First-principles data

With r2SCAN+rVV10, we obtain for Bi_4/WC(0001)-W (clean surface, W-terminated) (minimum-energy configuration found, non-reacted with the surface) (remark: this method missed its lab check; a larger cell may hold a lower, longer shape) an energy gain per atom on clustering of isolated adatoms (positive if clustering is favorable) of 0.07 eV, a ΔE for detaching one adatom to infinite separation on the surface of 0.07 eV, a mean adsorption energy per atom relative to free atoms (positive = exothermic) of 4.25 eV and an energy cost of dividing into two surface-bound clusters with 2 and 2 atoms of 0.45 eV.
With RPBE, we obtain for Re4/Ti(0001) (minimum-energy configuration found, non-reacted with the surface) (remark: the same calculation in r2SCAN+rVV10 missed its lab check; the slab's magnetism may be an artefact) an energy gain per atom on clustering of isolated adatoms (positive if clustering is favorable) of 0.31 eV, a ΔE for detaching one adatom to infinite separation on the surface of 0.64 eV, an E_form per atom (vs. bulk metal) of 0.85 eV, a mean adsorption energy per atom relative to free atoms (positive = exothermic) of 6.20 eV and an energy cost of dividing into two surface-bound clusters with 2 and 2 atoms of 0.88 eV.
With r2SCAN+rVV10, we obtain for a 5-atom Ru cluster on α-cristobalite SiO2(101) with 4.9 Cl per nm² (lowest form found, unreacted with the surface) (remark: this method missed its lab check; may include a change of the surface itself; rests on an intact structure that is metastable against reacting with the surface; the heaped form may be barely stable, or a saddle) an energy gain per atom on clustering of isolated adatoms (positive if clustering is favorable) of 2.33 eV and a ΔE for detaching one adatom to infinite separation on the surface of 3.24 eV.
Calculations on a 4-atom Mg cluster on bare NiAl(110) (lowest form found, unreacted with the surface) with RPBE (remark: the same calculation in r2SCAN+rVV10 missed its lab check) yield an energy gain per atom on clustering of isolated adatoms (positive if clustering is favorable) of 0.08 eV, a ΔE for detaching one adatom to infinite separation on the surface of 0.18 eV, an E_form per atom (vs. bulk metal) of -0.10 eV, a mean adsorption energy per atom relative to free atoms (positive = exothermic) of 1.44 eV and an energy cost of dividing into two surface-bound clusters with 2 and 2 atoms of 0.29 eV.